Calculated properties

amorphous InGaZnO4, O atom (bonded to 1 In, 1 Ga and 2 Zn; 3.94 Å from the defect) at an O vacancy (charge +2; the missing O was bonded to 1 In and 3 Zn; nearest metals Zn at 2.0 Å, In at 2.2 Å, Zn at 2.4 Å, Zn at 2.7 Å and Zn at 3.3 Å) by LAK on r2SCAN geometries (remark: such values missed their lab check; a learned potential made the glass; includes a lasting rearrangement of the glass; the sign means little, as η is near 1) -> NQCC C_Q for ¹⁷O 2.58 MHz